Calculations on the band of the antisymmetric Si-C stretch of CH3 bonded to Si (mixed with the rock of CH3 bonded to Si; motion of the slab's own bonds; 2 modes per cell) at the reacting site after the step O-H* + SiMe3Cl → O-SiMe3* + HCl on amorphous SiO2 with 4.1 OH per nm² (1.5 nm² cell) with r2SCAN+rVV10 (remark: one small patch, and a learned potential made the glass; the product may have lower forms) yield a ⟨d⟩ of the stretching bonds of 1.863 Å and a longitudinal interatomic force constant (Cartesian IFC) of the bond of 15.1 eV/Å².
With rev-vdW-DF2, we obtain for the band of the Ir-O stretch of O bonded to C and Ir (one mode per cell) at the reacting site before the step OMe* + H* → MeOH (earlier: MeOH dissociates at a bond to H) on bare Ir(111) (1.0 nm² cell) a ⟨d⟩ of the stretching bonds of 1.978 Å.
With r2SCAN+rVV10, we obtain for the band of the Si-Si stretch of SiH bonded to two Cl and Si (mixed with the symmetric Si-Cl stretch of Cl bonded to Si; motion of the slab's own bonds; one mode per cell) at the reacting site after the step SiH2Cl2(g) → SiHCl2* + H* (at an adatom and the nearest rest atom (bare Si and bare Si)) on clean Si(111)-2×2 with adatoms (1.5 nm² supercell) (remark: the product may have lower forms) a ⟨d⟩ of the stretching bonds of 2.342 Å and a longitudinal interatomic force constant (Cartesian IFC) of the bond of 9.3 eV/Å².
With PBEsol, we obtain for the band of the Hf-O stretch of OH bonded to Hf (one mode per cell) at the reacting site after the step (O)2HfCl2* + H2O → (O)2HfCl(OH)* + HCl (earlier: HfCl4 binds at O-H and loses Cl as HCl, then the grafted group loses Cl as HCl to another O-H) on hydroxylated m-HfO2(-111) (2.3 terminal OH and 2.3 μ-OH per nm²) (1.3 nm² supercell) (remark: the product may have lower forms) a ⟨d⟩ of the stretching bonds of 2.044 Å.
Calculations on the band of the antisymmetric C-H stretch of CH3 bonded to Ga (2 modes per cell) at the reacting site after the step GaMe3 → GaMe2* + Me* on Mo(110) (clean) (1.1 nm² supercell) with PBEsol (remark: the product may have lower forms) yield a ⟨d⟩ of the stretching bonds of 1.101 Å.
With rev-vdW-DF2, we obtain for the band of the Ga-O stretch of O bonded to Ga and Si (mixed with the antisymmetric Si-Cl stretch of Cl bonded to Si; the lower in wavenumber of 2 such; one mode per cell) at the reacting site after the step O-H* + O-Si(SiCl3)Cl2* → (O)2Si(SiCl3)Cl* + HCl (earlier: Si2Cl6 binds at O-H and loses Cl as HCl; SiCl3 = trichlorosilyl) on amorphous InGaZnO4 surface with 6.9 OH groups per nm² (1.2 nm² supercell) (remark: one small patch, and a learned potential made the glass; the product may have lower forms) a ⟨d⟩ of the stretching bonds of 1.864 Å.
Calculations on the band of the C-C stretch of CH3 bonded to C (mixed with the C-C stretch of CH2 bonded to C and Si; one mode per cell) at the reacting site after the step O-H* + Si(nPr)Cl3 → O-Si(nPr)Cl2* + HCl on surface-hydroxylated α-Al2O3(0001) with bridge-bonded OH at an areal density of 15.3 nm⁻² (1.4 nm² supercell) with rev-vdW-DF2 (remark: the product may have lower forms) yield a ⟨d⟩ of the stretching bonds of 1.530 Å.
With PBEsol, we obtain for the band of the S-H stretch of hydrogen-bonded SH2 bonded to Zn (the higher in wavenumber of 2 such; one mode per cell) on (110) face of zinc-blende ZnS covered with one H2S per outermost zinc atom, with one in three molecules dissociated into SH and H (1.2 nm² supercell) a ⟨d⟩ of the stretching bonds of 1.402 Å.
With PBEsol, we obtain for the band of the antisymmetric Si-N stretch of NH bonded to two Si (one mode per cell) at the reacting site after the step Mo(CO)6 → Mo(CO)5* + CO on β-Si3N4(0001) surface terminated with 6.0 NH2 and 6.0 NH per nm² (1.5 nm² supercell) (remark: the product may have lower forms) a ⟨d⟩ of the stretching bonds of 1.716 Å.
With PBEsol, we obtain for the band of the Ge-H stretch of GeH bonded to Ge and two Si (one mode per cell) at the reacting site before the step O-H* + SiMe3(NMe2) → O-SiMe3* + HNMe2 on Si0.5Ge0.5(100), with OH on each dimer's Si and H on its Ge, on alternate sides of the row (1.2 nm² cell) (remark: one random arrangement of the alloy) a ⟨d⟩ of the stretching bonds of 1.553 Å.
With r2SCAN+rVV10, we obtain for the band of the C-H stretch of CH3 bonded to three Ru (one mode per cell) at the reacting site after the step AlMe2(OiPr) → AlMe(OiPr)* + Me* on Ru(0001) (clean) (1.0 nm² supercell) (remark: the product may have lower forms) a ⟨d⟩ of the stretching bonds of 1.116 Å and a longitudinal interatomic force constant (Cartesian IFC) of the bond of 24.9 eV/Å².
With r2SCAN+rVV10, we obtain for the band of the symmetric N-C stretch of CH3 bonded to N (4 modes per cell) at the reacting site after the step Hf(NMe2)4 → Hf(NMe2)3* + NMe2* on bare Al(111) (1.1 nm² cell) (remark: the product may have lower forms) a ⟨d⟩ of the stretching bonds of 1.457 Å, a longitudinal interatomic force constant (Cartesian IFC) of the bond of 19.1 eV/Å² and a fraction of the band's vibrational character from the assigned motion of 79 %.